Relaxed structures from a DFT study of Ti on Ga's site at the Ga core of the 90° Shockley partial in GaAs (F-43m)

They can include metastable forms and reference structures, such as a clean host or a free molecule. Learned potentials proposed many of the starting structures, and made any amorphous part.

The defect in the dipole's cell (As288Ga287Ti, charge -1, net moment 2 μB), relaxed in r2SCAN:
576
Lattice="19.6274 -19.6999 0.0151 21.968 19.6999 -0.0305 0 0 16.0337" pbc="T T T"
As 20.431 -16.829 0.02
Ga 22.722 -16.003 0.015
As 15.678 -13.535 0.022
As 22.622 -13.547 0.009
Ga 17.999 -12.713 0.019
As 10.981 -10.25 0.032
As 17.968 -10.251 0.013
Ga 13.31 -9.399 0.015
Ga 20.287 -9.438 0.007
As 20.322 -6.978 0.004
Ga 29.481 -6.229 0.008
Ga 8.595 -6.111 0.029
Ga 15.7 -6.131 0.007
As 29.516 -3.789 -0.007
As 36.201 -3.762 0.009
As 8.509 -3.655 0.033
Ga 3.793 -2.871 0.016
Ga 1.111 0.412 0.031
Ga 35.867 0.356 -0.012
As 35.439 2.817 0.017
Ga 37.745 3.703 0.004
Ga 16.654 3.76 -0.01
As 30.606 6.102 0.028
As 16.716 6.194 -0.004
As 23.587 6.161 -0.008
Ga 19.008 6.999 -0.009
Ga 25.918 6.973 -0.002
Ga 32.944 6.956 0.012
As 19.021 9.444 -0.002
As 25.949 9.434 -0.001
Ga 14.427 10.218 0.016
Ga 21.318 10.267 -0.008
Ga 28.275 10.259 0.014
As 21.274 12.72 -0.008
As 28.246 12.724 0.001
Ga 16.671 13.497 -0.004
Ga 23.576 13.541 -0.009
As 23.46 15.995 -0.017
Ga 18.829 16.81 -0.009
As 3.451 -0.419 0.082
Ga 7.918 0.393 0.056
Ga 30.598 3.614 0.073
As 14.395 12.655 0.057
Ga 31.799 -3.008 0.16
Ga 13.915 0.629 0.249
As 32.282 -0.657 0.559
Ga 11.667 0.654 1.264
As 12.25 -3.502 1.889
As 28.751 -0.481 1.942
As 34.678 -0.522 1.918
Ga 24.332 0.422 1.924
As 10.977 2.954 1.874
Ga 8.707 7.005 1.941
As 16.98 -16.822 2.027
Ga 19.281 -15.991 2.025
As 19.17 -13.537 2.019
As 26.049 -13.515 1.987
Ga 14.471 -12.745 2.027
Ga 21.475 -12.72 2.012
As 14.466 -10.26 2.018
As 21.437 -10.264 2.008
As 28.308 -10.264 1.982
Ga 30.616 -9.504 1.993
Ga 9.819 -9.383 2.039
Ga 16.8 -9.431 2.019
Ga 23.739 -9.44 2.004
As 30.607 -7.079 1.997
As 16.839 -6.962 2.022
As 23.763 -6.988 2.001
As 9.823 -6.889 2.032
Ga 19.176 -6.152 2.01
Ga 26.067 -6.182 1.993
Ga 12.167 -6.005 1.976
As 4.991 -3.682 2.027
As 19.308 -3.691 2.012
As 26.156 -3.726 1.99
Ga 21.645 -2.859 1.995
Ga 28.458 -2.938 1.995
Ga 35.101 -2.921 2.025
Ga 14.695 -2.801 1.969
As 15.234 -0.389 2.041
As 21.975 -0.411 1.977
Ga 17.52 0.419 2.019
Ga 39.282 0.421 1.993
As 4.242 2.867 2.004
As 17.729 2.876 1.993
As 24.643 2.869 1.979
Ga 34.171 3.556 2.028
Ga 6.499 3.743 1.962
Ga 20.03 3.703 1.994
Ga 27.019 3.663 1.988
Ga 13.222 3.835 1.951
As 27.093 6.134 1.996
As 34.104 6.066 2.008
As 20.132 6.158 1.996
As 13.275 6.25 1.99
Ga 29.443 6.941 2.038
Ga 15.579 6.996 2
Ga 22.439 6.987 1.997
As 15.58 9.43 2.015
As 22.469 9.444 1.999
As 29.464 9.43 2.018
Ga 17.868 10.254 2.002
Ga 24.783 10.266 2.001
As 17.824 12.699 2.003
As 24.751 12.726 1.999
Ga 20.11 13.53 1.998
Ga 27.068 13.558 2.006
As 19.996 15.98 1.99
Ga 22.275 16.815 1.988
As 21.97 19.273 1.994
Ga 32.885 -6.261 2.098
Ga 7.301 -2.812 2.064
Ga 4.65 0.418 2.07
As 31.717 2.75 2.115
As 32.856 -3.834 2.182
As 7.03 -0.352 2.196
Ga 31.024 0.363 2.355
As 11.871 -0.338 3.568
Ga 27.637 0.399 3.902
Ga 35.83 0.403 3.894
As 14.314 2.915 3.943
Ga 9.868 3.788 3.917
As 9.851 6.222 3.937
As 20.44 -16.827 4.029
Ga 22.732 -16.001 4.026
As 15.684 -13.538 4.026
As 22.62 -13.549 4.016
Ga 18.003 -12.715 4.021
Ga 24.912 -12.728 4.005
As 10.982 -10.261 4.034
As 17.973 -10.256 4.018
As 24.866 -10.281 4.004
Ga 27.161 -9.482 3.99
Ga 13.304 -9.383 4.012
Ga 20.29 -9.441 4.012
As 20.325 -6.984 4.009
As 27.158 -7.049 3.996
As 13.322 -6.893 3.996
Ga 29.466 -6.33 3.997
Ga 22.638 -6.157 4.003
Ga 15.678 -6.104 4.024
Ga 8.631 -6.031 4.04
As 29.464 -3.917 3.982
As 36.234 -3.752 4.023
As 22.757 -3.701 3.998
As 15.781 -3.637 4.026
Ga 3.77 -2.883 4.03
Ga 25.071 -2.88 3.991
Ga 18.162 -2.849 4.013
Ti 11.069 -2.665 3.976
As 3.45 -0.426 4.026
As 25.339 -0.427 3.971
As 38.184 -0.426 3.992
Ga 1.133 0.417 4.009
Ga 20.875 0.42 4.013
Ga 14.124 0.462 4.027
As 28.154 2.822 4.015
As 35.44 2.848 4.021
As 21.16 2.871 3.995
As 7.585 2.979 3.989
Ga 16.608 3.707 3.992
Ga 23.492 3.699 3.987
Ga 37.757 3.703 3.996
As 16.691 6.156 4.002
As 23.596 6.16 3.995
Ga 32.944 6.944 4.014
Ga 12.139 7.018 3.994
Ga 18.989 6.974 3.999
Ga 25.926 6.978 3.997
As 12.13 9.444 4
As 19.01 9.423 4.001
As 25.96 9.446 4.001
Ga 14.436 10.209 4.026
Ga 21.308 10.254 4.003
Ga 28.29 10.282 4.013
As 21.265 12.708 4.002
As 28.278 12.759 4.009
Ga 16.684 13.503 4.015
Ga 23.566 13.53 4.002
As 23.444 15.984 3.996
Ga 18.858 16.82 3.999
As 8.586 -3.537 4.055
As 18.528 -0.405 4.067
Ga 30.585 3.594 4.11
As 30.602 6.087 4.067
As 14.417 12.638 4.058
Ga 31.681 -3.038 4.193
Ga 8.081 0.584 4.277
As 31.178 -0.635 4.702
Ga 10.333 0.542 5.293
As 28.877 -0.619 5.741
As 34.83 -0.463 5.929
As 10.959 2.883 5.884
As 16.971 -16.823 6.037
Ga 19.277 -15.995 6.035
As 19.166 -13.539 6.029
As 26.049 -13.513 6.021
Ga 14.51 -12.701 6.027
Ga 21.473 -12.724 6.023
As 21.433 -10.268 6.018
As 28.311 -10.265 5.994
As 14.484 -10.233 6.014
Ga 30.611 -9.48 6.02
Ga 9.817 -9.394 6.037
Ga 16.815 -9.422 6.02
Ga 23.735 -9.446 6.006
As 30.605 -7.051 6.025
As 16.852 -6.962 6.012
As 23.757 -6.995 6.008
As 9.823 -6.904 6.037
Ga 19.185 -6.152 6.012
Ga 26.062 -6.203 6.002
Ga 12.18 -6.058 6.029
As 26.134 -3.756 5.999
As 4.954 -3.715 6.041
As 19.316 -3.697 6.005
As 12.248 -3.578 6.026
Ga 28.435 -3.019 5.965
Ga 21.65 -2.866 6.003
Ga 35.088 -2.926 6.013
Ga 7.247 -2.841 6.035
As 21.981 -0.419 6.01
Ga 24.296 0.436 5.989
Ga 39.317 0.424 5.983
As 4.237 2.873 6.018
As 17.704 2.869 6.003
As 24.624 2.88 6
Ga 6.504 3.745 6.016
Ga 13.24 3.713 5.963
Ga 20.02 3.689 5.997
Ga 26.983 3.695 5.991
Ga 34.251 3.689 6.039
As 20.124 6.149 6.003
As 13.258 6.162 5.982
As 27.08 6.156 6.009
As 34.157 6.154 6.019
Ga 8.713 6.996 5.956
Ga 15.556 6.963 6.008
Ga 22.436 6.974 6
Ga 29.427 6.965 6.042
As 15.571 9.405 6.026
As 22.464 9.431 6.006
As 29.456 9.443 6.024
Ga 17.866 10.228 6.008
Ga 24.778 10.249 6.007
As 17.833 12.673 6.007
As 24.738 12.707 6.007
Ga 20.114 13.528 6.01
Ga 27.051 13.533 6.01
As 20.007 15.982 6.006
Ga 22.288 16.822 6.008
As 22.024 19.284 6.005
Ga 32.901 -6.277 6.075
As 32.871 -3.845 6.139
Ga 14.652 -2.776 6.058
As 6.758 -0.414 6.09
Ga 4.48 0.41 6.062
Ga 17.334 0.423 6.064
As 31.922 2.817 6.132
As 14.939 -0.323 6.184
Ga 32.584 0.43 6.398
As 10.208 -0.409 7.628
Ga 10.821 -2.8 7.931
As 25.499 -0.423 7.924
Ga 27.893 0.412 7.865
Ga 35.933 0.383 7.91
Ga 9.883 3.747 7.907
As 9.847 6.186 7.948
As 20.438 -16.826 8.042
Ga 22.728 -15.999 8.034
As 15.681 -13.531 8.038
As 22.627 -13.541 8.027
Ga 18.002 -12.711 8.035
Ga 24.91 -12.685 8.013
As 10.98 -10.254 8.046
As 17.969 -10.249 8.029
As 24.88 -10.241 8.012
Ga 13.315 -9.423 8.027
Ga 20.289 -9.436 8.023
Ga 27.184 -9.441 7.997
As 13.355 -6.953 8.008
As 20.323 -6.977 8.021
As 27.202 -6.993 8.007
Ga 22.641 -6.155 8.013
Ga 29.507 -6.2 8.022
Ga 8.591 -6.121 8.042
Ga 15.7 -6.139 8.019
As 36.224 -3.788 8.007
As 8.495 -3.666 8.041
As 15.835 -3.681 8.014
As 22.764 -3.695 8.009
As 29.565 -3.744 8.01
Ga 18.193 -2.868 8.015
Ga 25.084 -2.865 7.995
As 18.536 -0.423 8.012
As 38.237 -0.433 7.993
Ga 20.855 0.423 7.995
As 35.45 2.824 8.032
As 7.635 2.867 7.995
As 21.146 2.872 8.006
As 28.191 2.852 7.969
As 14.367 3.001 8
Ga 23.478 3.706 8.003
Ga 37.76 3.71 8.019
Ga 16.648 3.754 8.008
As 30.605 6.1 8.041
As 16.712 6.189 8.013
As 23.584 6.161 8.01
Ga 12.139 6.978 7.983
Ga 19.005 6.995 8.009
Ga 25.915 6.972 8.015
Ga 32.942 6.957 8.022
As 12.133 9.409 7.993
As 19.019 9.44 8.016
As 25.945 9.433 8.016
Ga 14.428 10.209 8.031
Ga 21.318 10.262 8.012
Ga 28.272 10.256 8.028
As 21.275 12.715 8.015
As 28.242 12.719 8.019
Ga 16.685 13.472 8.007
Ga 23.577 13.538 8.016
As 23.46 15.992 8.017
Ga 18.847 16.801 8.009
Ga 3.791 -2.872 8.057
As 3.47 -0.418 8.112
Ga 1.137 0.417 8.07
Ga 7.919 0.385 8.069
Ga 30.599 3.612 8.081
As 14.401 12.646 8.069
Ga 31.878 -3.014 8.2
Ga 13.896 0.619 8.275
As 32.44 -0.625 8.695
Ga 11.652 0.601 9.307
As 34.708 -0.61 9.782
As 12.239 -3.576 9.889
As 28.776 -0.475 9.932
Ga 24.329 0.424 9.938
As 10.976 2.922 9.901
Ga 8.708 6.999 9.949
As 16.984 -16.816 10.046
Ga 19.288 -15.987 10.045
As 19.171 -13.534 10.037
As 26.05 -13.513 10.001
Ga 14.472 -12.747 10.044
Ga 21.477 -12.718 10.029
As 14.467 -10.265 10.038
As 21.439 -10.262 10.024
As 28.307 -10.268 9.995
Ga 30.614 -9.51 10.007
Ga 16.8 -9.433 10.036
Ga 23.741 -9.438 10.019
As 30.603 -7.084 10.012
As 16.838 -6.964 10.038
As 23.768 -6.985 10.015
As 9.826 -6.9 10.043
Ga 19.176 -6.154 10.027
Ga 26.073 -6.176 10.007
Ga 12.177 -6.056 9.974
As 19.307 -3.693 10.029
As 26.165 -3.72 10
Ga 35.101 -3.028 10.026
Ga 21.644 -2.859 10.01
Ga 28.47 -2.932 10.008
Ga 14.682 -2.81 9.995
As 21.974 -0.411 9.993
Ga 17.502 0.412 10.041
Ga 39.271 0.428 10.017
As 4.245 2.866 10.022
As 17.721 2.87 10.013
As 24.642 2.871 9.995
Ga 34.157 3.568 10.03
Ga 6.499 3.746 9.975
Ga 20.023 3.7 10.014
Ga 27.017 3.663 10.004
Ga 13.216 3.819 9.976
As 27.092 6.134 10.012
As 34.102 6.072 10.019
As 13.272 6.237 10.009
As 20.129 6.156 10.015
Ga 15.575 6.987 10.018
Ga 22.438 6.986 10.016
As 15.579 9.421 10.033
As 22.471 9.443 10.019
As 29.463 9.43 10.032
Ga 17.867 10.246 10.022
Ga 24.786 10.268 10.02
As 17.823 12.693 10.026
As 24.758 12.728 10.021
Ga 20.109 13.525 10.02
Ga 27.077 13.565 10.027
As 19.994 15.977 10.017
Ga 22.273 16.815 10.016
As 21.962 19.273 10.02
Ga 9.817 -9.391 10.054
Ga 32.889 -6.304 10.116
As 5.024 -3.675 10.057
Ga 7.346 -2.799 10.09
As 15.213 -0.4 10.068
Ga 4.664 0.419 10.096
As 31.708 2.768 10.136
Ga 29.44 6.942 10.051
As 32.851 -3.877 10.226
As 7.046 -0.343 10.221
Ga 31.03 0.384 10.408
As 11.758 -0.363 11.644
Ga 11.191 -2.751 11.941
Ga 27.653 0.394 11.907
Ga 9.864 3.796 11.931
As 9.849 6.228 11.949
As 20.442 -16.827 12.047
Ga 22.734 -16 12.043
As 15.674 -13.543 12.046
As 22.62 -13.549 12.033
Ga 17.997 -12.72 12.039
Ga 24.911 -12.729 12.021
As 17.969 -10.26 12.036
As 24.865 -10.282 12.019
Ga 27.159 -9.484 12.003
Ga 13.304 -9.388 12.033
Ga 20.288 -9.444 12.028
As 27.155 -7.051 12.01
As 20.324 -6.986 12.025
As 13.323 -6.9 12.014
Ga 29.463 -6.336 12.015
Ga 22.638 -6.159 12.017
Ga 15.679 -6.109 12.041
As 29.455 -3.923 11.997
As 22.759 -3.703 12.009
As 15.779 -3.642 12.045
Ga 3.782 -2.881 12.048
Ga 25.072 -2.879 12
Ga 18.162 -2.849 12.029
As 3.447 -0.425 12.043
As 25.349 -0.426 11.977
As 38.07 -0.429 11.958
Ga 1.125 0.416 12.031
Ga 20.876 0.42 12.03
Ga 35.681 0.406 11.951
As 28.154 2.822 12.03
As 14.29 2.871 11.964
As 21.16 2.872 12.012
As 35.414 2.854 12.024
As 7.58 2.992 12.005
Ga 16.584 3.687 12.01
Ga 23.494 3.701 12.005
Ga 37.75 3.697 12.011
As 16.683 6.141 12.021
As 23.6 6.162 12.013
Ga 32.943 6.943 12.032
Ga 12.138 7.017 12.009
Ga 18.981 6.966 12.018
Ga 25.932 6.984 12.015
As 12.128 9.442 12.016
As 19.007 9.419 12.023
As 25.971 9.454 12.019
Ga 14.436 10.197 12.045
Ga 21.306 10.252 12.022
Ga 28.303 10.298 12.029
As 21.266 12.707 12.023
As 28.306 12.783 12.024
Ga 16.678 13.494 12.038
Ga 23.567 13.531 12.021
As 23.452 15.985 12.017
Ga 18.834 16.818 12.012
As 10.982 -10.262 12.051
Ga 8.674 -6.004 12.054
As 36.215 -3.757 12.062
As 8.7 -3.497 12.059
As 18.528 -0.405 12.083
Ga 14.056 0.398 12.053
Ga 30.575 3.613 12.132
As 30.597 6.099 12.082
As 14.415 12.622 12.084
Ga 31.668 -3.048 12.223
Ga 8.079 0.603 12.307
As 31.146 -0.642 12.697
Ga 10.317 0.598 13.343
As 28.86 -0.635 13.761
As 10.948 2.924 13.914
As 16.956 -16.826 14.05
Ga 19.269 -16.002 14.048
As 19.16 -13.544 14.046
As 26.045 -13.511 14.039
Ga 21.468 -12.729 14.039
As 21.429 -10.272 14.035
As 28.306 -10.264 14.008
As 14.481 -10.227 14.039
Ga 23.731 -9.451 14.023
Ga 30.607 -9.484 14.035
Ga 16.814 -9.422 14.038
As 30.596 -7.059 14.043
As 16.85 -6.962 14.032
As 23.75 -7.001 14.023
Ga 19.185 -6.153 14.029
Ga 26.055 -6.211 14.017
Ga 12.174 -6.047 14.037
As 26.118 -3.764 14.012
As 5 -3.703 14.042
As 19.321 -3.698 14.018
As 12.23 -3.562 14.026
Ga 28.418 -3.037 13.984
Ga 21.655 -2.867 14.016
Ga 7.308 -2.816 14.044
As 34.746 -0.46 13.999
As 21.991 -0.419 14.023
Ga 24.309 0.433 14.003
Ga 39.233 0.415 13.982
As 4.237 2.872 14.035
As 17.703 2.868 14.019
As 24.627 2.879 14.016
Ga 6.501 3.749 14.034
Ga 13.237 3.719 13.976
Ga 20.02 3.689 14.013
Ga 26.986 3.693 14.01
As 20.126 6.149 14.02
As 13.259 6.167 13.998
As 27.083 6.155 14.026
As 34.154 6.151 14.037
Ga 8.708 7.001 13.968
Ga 15.556 6.965 14.026
Ga 22.438 6.976 14.017
As 15.572 9.406 14.047
As 22.469 9.434 14.022
As 29.459 9.448 14.042
Ga 17.863 10.234 14.027
Ga 24.784 10.255 14.022
As 17.826 12.681 14.033
As 24.749 12.713 14.021
Ga 20.106 13.534 14.024
Ga 27.065 13.544 14.021
As 19.993 15.99 14.019
Ga 22.274 16.825 14.016
As 21.967 19.285 13.999
Ga 14.505 -12.699 14.051
Ga 9.819 -9.393 14.056
As 9.828 -6.901 14.057
Ga 32.89 -6.285 14.094
Ga 35.052 -2.919 14.05
Ga 14.643 -2.78 14.072
As 6.757 -0.405 14.112
Ga 4.476 0.408 14.079
Ga 17.334 0.422 14.079
As 31.9 2.832 14.141
Ga 34.233 3.683 14.066
Ga 29.427 6.97 14.063
As 32.846 -3.86 14.165
As 14.942 -0.329 14.199
Ga 32.465 0.433 14.424
As 10.21 -0.384 15.654
Ga 10.834 -2.771 15.944
As 25.503 -0.427 15.943
Ga 27.901 0.407 15.894
Ga 9.873 3.782 15.925
Ga 24.905 -12.692 16.032
As 24.872 -10.25 16.03
Ga 27.174 -9.455 16.016
As 27.182 -7.013 16.025
As 13.344 -6.919 16.034
Ga 22.639 -6.157 16.031
As 15.844 -3.676 16.024
As 22.762 -3.696 16.026
Ga 18.2 -2.866 16.026
Ga 25.082 -2.869 16.015
As 18.546 -0.421 16.022
As 38.196 -0.431 16.014
Ga 20.864 0.422 16.007
As 28.192 2.849 15.989
As 7.636 2.875 16.014
As 21.15 2.872 16.02
As 14.373 3.012 16.011
Ga 23.482 3.705 16.019
As 9.841 6.212 15.967
Ga 12.14 6.987 15.998
As 12.132 9.416 16.01
